1. WMo₃S₈ in #187: PET-OMAD-S+D3(BJ) (machine-learned potential) elastic stiffness constant C44 26.26 GPa, Poisson's ratio (Voigt–Reuss–Hill average) 0.236
2. Cd2Hg3Zn3Se8 in P3m1: PBEsol elastic stiffness constant C44 15.22 GPa, Poisson's ratio (Voigt–Reuss–Hill average) 0.356, speed of sound (longitudinal, polycrystalline) 3.435 km s⁻¹, transverse elastic wave velocity in the polycrystal 1.624 km s⁻¹, Debye temperature from elastic constants 183.3 K
3. In₂Ga₃AsBi₄ in #160: MACE-MPA-0 (machine-learned potential) elastic stiffness constant C44 11.66 GPa, Poisson's ratio (Voigt–Reuss–Hill average) 0.350, speed of sound (longitudinal, polycrystalline) 2.918 km s⁻¹, transverse elastic wave velocity in the polycrystal 1.403 km s⁻¹, Debye temperature from elastic constants 145.6 K
4. tantalum monoarsenide in #109, under an applied pressure of 8 GPa: PET-OMAD-S (machine-learned potential) elastic stiffness constant C44 97.42 GPa, Poisson's ratio (Voigt–Reuss–Hill average) 0.298, speed of sound (longitudinal, polycrystalline) 5.186 km s⁻¹, transverse elastic wave velocity in the polycrystal 2.782 km s⁻¹, Debye temperature from elastic constants 364.2 K
5. potassium azide in #166: PET-OMat-S (machine-learned potential) elastic stiffness constant C44 2.62 GPa, Poisson's ratio (Voigt–Reuss–Hill average) 0.369, speed of sound (longitudinal, polycrystalline) 3.800 km s⁻¹, transverse elastic wave velocity in the polycrystal 1.733 km s⁻¹, Debye temperature from elastic constants 209.8 K
6. AuCuInGaSe₄ in #82: r2SCAN elastic stiffness constant C44 13.02 GPa, highest Γ-point phonon frequency of the simulation cell 239.6 cm-1, Poisson's ratio (Voigt–Reuss–Hill average) 0.386, speed of sound (longitudinal, polycrystalline) 3.630 km s⁻¹, transverse elastic wave velocity in the polycrystal 1.566 km s⁻¹, Debye temperature from elastic constants 181.3 K
7. Y₃RhAl₃Ge₂ in #189: PET-OMat-S (machine-learned potential) elastic stiffness constant C44 82.37 GPa, Poisson's ratio (Voigt–Reuss–Hill average) 0.227, speed of sound (longitudinal, polycrystalline) 5.515 km s⁻¹, transverse elastic wave velocity in the polycrystal 3.276 km s⁻¹, Debye temperature from elastic constants 398.7 K
8. Ba₄N₂HI in #166: MACE-MPA-0 (machine-learned potential) elastic stiffness constant C44 16.22 GPa, Poisson's ratio (Voigt–Reuss–Hill average) 0.296, speed of sound (longitudinal, polycrystalline) 3.360 km s⁻¹, transverse elastic wave velocity in the polycrystal 1.807 km s⁻¹, Debye temperature from elastic constants 196.6 K